Simulation summary

r2SCAN meta-GGA predicts that Cd4SSeTe2(11-20) surface (space group R3m, rhombohedral) (8.8 Å film) has a VBM depth below vacuum of 5.77 eV.

DFT-LDA predicts that the (11-20) surface of Pb2SnCd2S5 (space group R3m) (4.0 Å film) has a VBM depth below vacuum of 5.29 eV.

HSE06 hybrid DFT predicts that a freestanding sheet of TiPBr (space group P3m1, trigonal) (3 layers) (remark: doubtful) has a VBM depth below vacuum of 4.54 eV.

PBE0@PBE predicts that the (100) surface of BaLaGaO4 (space group I4mm) (4.0 Å film) has a VBM depth below vacuum of 5.85 eV.